When monoclinic GaAuK2F6 (C2/m) is calculated with PBEsol (remark: doubtful), the electron effective mass is 0.93 m₀.